Simulation summary

We ran HSE06 on r2SCAN geometries on an O atom (bonded to 3 Ga; 2.53 Å from the defect) at interstitial H (charge +1; as a hydroxyl; nearest metals Ga at 2.6 Å, In at 2.6 Å, Zn at 2.6 Å, Zn at 2.9 Å and Ga at 3.2 Å) in amorphous InGaZnO4 (remark: such values missed their lab check; a learned potential made the glass; includes a lasting rearrangement of the glass) and found that its ¹⁷O NMR quadrupolar coupling parameter C_Q is 6.34 MHz.